First-principles data

diamond (carbon), N–H complex (N_C–H_i), lowest formation energy configuration for each q by DFT-HSE06 → min eig(Pij), elastic dipole tensor, q = +1, EF − E_VBM = 0 (positive for expansion) 2.1 eV, elastic dipole tensor, middle principal component, q = +1, EF at VBM, positive if the defect expands the lattice 2.1 eV, largest principal value of the elastic dipole tensor in charge state +1 with the Fermi level at the VBM (positive for lattice expansion) 35.1 eV
α-moly disilicide, substitutional Mn on the Mo site by DFT-r2SCAN (remark: not checked against measurements) → minimum principal component of the elastic dipole tensor (positive = expansive) -8.1 eV, intermediate eigenvalue of the elastic dipole tensor (positive for lattice expansion) -5.1 eV, maximum eigenvalue of the elastic dipole tensor Pij (positive = expansive) -5.1 eV
c-elemental silicon, substitutional Ni, lowest formation energy configuration for each q by DFT-r2SCAN (remark: the spin is unsure) → lowest principal elastic dipole moment at charge 0 (positive sign: defect expands the lattice) -9.8 eV, intermediate principal elastic dipole component, charge 0 (sign convention: positive = expansive) -9.4 eV, largest principal value of the elastic dipole tensor in charge state 0 (positive for lattice expansion) 4.5 eV
3C-carborundum, substitutional Ru on the Si site, lowest formation energy configuration for each q by DFT-HSE06 (remark: not checked against measurements) → min eig(Pij), elastic dipole tensor, q = +1, EF − E_VBM = 0 (positive for expansion) 5.6 eV, elastic dipole tensor, middle principal component, q = +1, EF at VBM, positive if the defect expands the lattice 5.6 eV, largest principal value of the elastic dipole tensor in charge state +1 with the Fermi level at the VBM (positive for lattice expansion) 7.4 eV
cubic scandium sesquioxide, H interstitial, at the energy minimum of the migration path by DFT-HSE06 (remark: not checked against measurements) → min eig(Pij), elastic dipole tensor, q = +1, EF − E_VBM = 0 (positive for expansion) 0.9 eV, elastic dipole tensor, middle principal component, q = +1, EF at VBM, positive if the defect expands the lattice 2.7 eV, largest principal value of the elastic dipole tensor in charge state +1 with the Fermi level at the VBM (positive for lattice expansion) 5.0 eV
InGaZnO4 (indium gallium zinc oxide) (P2/m, #10), substitutional N on the O site, ordered cations, ground-state configuration in each charge state by DFT-r2SCAN (remark: the supercell may bias an open shell's anisotropy; not checked against measurements) → lowest principal elastic dipole moment at charge 0 (positive sign: defect expands the lattice) 1.2 eV, intermediate principal elastic dipole component, charge 0 (sign convention: positive = expansive) 1.8 eV, largest principal value of the elastic dipole tensor in charge state 0 (positive for lattice expansion) 2.8 eV
anatase TiO2 (I41/amd), Bi on Ti's site, in its lowest form at each charge by DFT-r2SCAN (remark: not checked against measurements) → min eig(Pij), elastic dipole tensor, q = -1, EF − E_VBM = 0 (positive for expansion) 22.8 eV, elastic dipole tensor, middle principal component, q = -1, EF at VBM, positive if the defect expands the lattice 26.7 eV, largest principal value of the elastic dipole tensor in charge state -1 with the Fermi level at the VBM (positive for lattice expansion) 26.7 eV
cubic indium monophosphide (F-43m, #216), Ge–vacancy complex (Ge_In–Vac_In), at the energy minimum of the migration path by DFT-PBEsol (remark: the same calculation in r2SCAN missed its lab check) → min eig(Pij), elastic dipole tensor, q = -2, EF − E_VBM = 0 (positive for expansion) -16.8 eV, elastic dipole tensor, middle principal component, q = -2, EF at VBM, positive if the defect expands the lattice -16.5 eV, largest principal value of the elastic dipole tensor in charge state -2 with the Fermi level at the VBM (positive for lattice expansion) -14.5 eV